With DFT (r2SCAN), we obtain for Ag6GeSO8 (I4_1/amd, #141) ((001) biaxial strain, ε = +0.5%) a strain energy per atom of 0.085 meV atom⁻¹ and a mean in-plane stress σ∥ (positive = tensile) of 0.367 GPa.
Calculations on Sc2GeSe4 (C2/m) with DFT (r2SCAN) yield a ΔHf of -1.41 eV atom⁻¹.
Calculations on Au3AsS3Te (R3m, #160) (at the lattice parameters of Ag3AsS3Te) with DFT (PBEsol) yield a density of states within about 0.2 eV of the Fermi energy of 0.408 states/eV per atom.
With hybrid DFT (HSE06), we obtain for KBaP (F-43m, #216) ((110) biaxial strain, ε = +1.2%) an average electron effective mass of 0.26 m_0.